{"formula": "gaseous Ti(vinyl)Cl3", "case": "name: trichloro(vinyl)titanium", "xc": "binary-encounter-Bethe (BEB) theory on G0W0 levels//ωB97X-D3(BJ)", "remark": "not checked against measurements", "total electron impact ionisation cross-section at 100 eV [Å²]": 18.0, "total electron impact ionisation cross-section at 200 eV [Å²]": 14.1, "total electron impact ionisation cross-section at 500 eV [Å²]": 8.19, "total electron impact ionisation cross-section at 1000 eV [Å²]": 4.94}